Crystal & Space group & Theory & ΔE$_f$ [eV per atom] & experiment \\
\hline
sodium indate & #166 & DFT (LDA) & -1.91 & - \\
europium(II,III) sulfide & #220 & revPBE & -1.84 & - \\
α-magnesium antimonide & - & optB86b-vdW & -0.40 & formation enthalpy = -300.1 kJ/mol \\
dolerophanite (copper oxysulfate) & - & DFT (PBEsol) & -0.97 & formation enthalpy = -927.6 kJ/mol (298 K) \\
beta-uranium trioxide & - & BEEF-vdW & -2.98 & formation enthalpy = -292.6 kcal/mol, or -3.172 eV/atom (β, 298 K, solution calorimetry) \\
Ba$_2$GaSe$_4$ & #14 & DFT (r2SCAN) & -1.68 & - \\
orthorhombic calcium chloride & #58 & DFT (PBE) & -2.44 & formation enthalpy = -796 kJ/mol, or -2.75 eV/atom (deformed rutile, 298 K) \\
δ-yttrium sulfide & - & vdW-DF-cx & -2.21 & formation enthalpy = -1180 kJ/mol, or -2.446 eV/atom (298 K) \\